First-principles data

When Cu3Sc2Y [P4/mmm] is calculated with r²SCAN, the mean Bader charge (Y) is 1.48 e, the mean Bader charge (Sc) is 1.49 e and the mean Bader charge (Cu) is -1.49 e.
When Sr2YRuO6 [Fm-3m] is calculated with r²SCAN, the mean Bader charge (Sr) is 1.65 e, the mean Bader charge (Y) is 2.18 e, the mean Bader charge (Ru) is 2.19 e and the mean Bader charge (O) is -1.28 e.
We ran r2SCAN+rVV10 on Rb3TlAs2 [Ibam] and found that its mean Bader charge (Rb) is 0.73 e, its mean Bader charge (Tl) is 0.26 e and its mean Bader charge (As) is -1.22 e.
When GaIn2Sr8 [C2/m] is calculated with r²SCAN, the mean Bader charge (Sr) is 1.10 e, the mean Bader charge (In) is -2.91 e and the mean Bader charge (Ga) is -2.98 e.